When the K_i–C_Si center in alpha-quartz SiO2 (defect charge 0, electron spin 1/2, point symmetry ~C1) is calculated with PBEsol on HSE06 geometries, the total net spin on carbon atoms is 0.62 electrons, the total net spin on potassium atoms is 0.01 electrons, the total net spin on oxygen atoms is 0.34 electrons and the total net spin on silicon atoms is 0.03 electrons. When one impact of a neutral 25 eV Ar atom on fluorinated (-111) surface of monoclinic HfO2, carrying 18.3 F per nm², after 4.6 exchanges per nm², each of an O for 2 F (at normal incidence, lateral offsets 0.85 Å from F (2.1 Å down from the top) and 1.61 Å from Hf (2.9 Å down from the top), surface at 0 K, at F_max on the projectile) is calculated with r2SCAN+rVV10 on r2SCAN geometries (remark: not checked against measurements; one trajectory, not a mean), the potential energy referenced to the undisturbed surface and a distant projectile is 7.03 eV. When C_O in α-Al2O3 (total spin moment of 0 μB in the +2 charge state and 1 μB in the +1 charge state) is calculated with DD-r2SCAN (remark: it has rearranged away from the named sites; one charge is never the lowest (negative U)), the E(2+/+) - E_VBM is 3.73 eV and the E_CBM - E(2+/+) is 6.42 eV. When an extra In atom in amorphous Ti47N33O20 (relaxed from the largest voids, mean over sites) is calculated with RPBE on r2SCAN geometries (remark: the same calculation in r2SCAN missed its lab check; a learned potential made the glass; the glass settled further at some sites; a lower path may be missing; single hops understate the barrier to diffusion), the energy barrier of the most facile single hop is 1.51 eV and the transition-state solution energy for the easiest hop, relative to bulk indium is 3.39 eV. We ran r2SCAN on r2SCAN+rVV10 geometries on a surface Y atom (bonded to 5 O, and to 2 O of the adsorbate; 1.1 Å below the adsorbate-free surface's top heavy atom) beside reacted acetylacetone (enol) (split into C5H7O2 (on Y) and H (on O)) on clean Y2O3(111) (bixbyite, space group Ia-3) (surface coverage 0.52 nm⁻²) (remark: other products may be lower) and found that its net Bader charge of the yttrium atom in the ground state is 2.24 e and its QTAIM charge of Y in the presence of the core hole, including the hole's charge is 2.56 e. We ran r2SCAN+rVV10 on mode I cleavage on (0001) in trigonal ZrS2 (P-3m1) (1T, fracture plane between atomic planes 2.97 Å apart, S termination on both cleaved faces) and found that its normal traction T_n at rigid opening δ = 1.05 Å is 1.29 GPa, its normal traction T_n at rigid opening δ = 1.4 Å is 1.03 GPa, its normal traction T_n at rigid opening δ = 1.9 Å is 0.66 GPa, its normal traction T_n at rigid opening δ = 2.6 Å is 0.37 GPa and its normal traction T_n at rigid opening δ = 3.6 Å is 0.20 GPa. When sphalerite-type AlN with Sr and Ge occupying 25% and 25% of the cation sublattice, respectively (zero stress, one Al24Sr12Ge12N48 special quasirandom structure (SQS)) is calculated with HSE06 on r2SCAN+rVV10 geometries (remark: this method missed its lab check), the calculated bandgap energy (counting any defect levels) is 1.67 eV. When amorphous indium aluminum zinc oxide (In:Al:Zn = 3:1:2 in atomic ratio) with interstitial hydrogen (E_F = E_CBM, μ = ½E(H2)) is calculated with HISS (remark: a learned potential made the glass; not checked against measurements; some of its traps are shallow in r2SCAN, and may ionise in a larger cell), the standard deviation of the formation energy over sites, charge state -1 is 0.34 eV.